First-principles data

The F interstitial (F_i) in baddeleyite-type HfO2 (net spin 2 μB at charge +1 and 1 μB at charge 0, in a metastable form at charge 0) was studied in r2SCAN meta-GGA (remark: the same atoms are lower as another defect; one charge would lose its carrier to a band), where its ΔQ in the one-dimensional configuration coordinate diagram (+1/0) equals 3.14 amu^½ Å and its largest single-atom relaxation between charge states +1 and 0 equals 0.32 Å.
Within HSE06 hybrid DFT, interstitial Mg in diamond cubic Si in Fd-3m (net spin 1 μB at charge +1 and 0 μB at charge 0) (remark: depends on the cell's size) is found to have a ΔQ in the one-dimensional configuration coordinate diagram (+1/0) of 0.17 amu^½ Å and a largest single-atom relaxation between charge states +1 and 0 of 0.01 Å.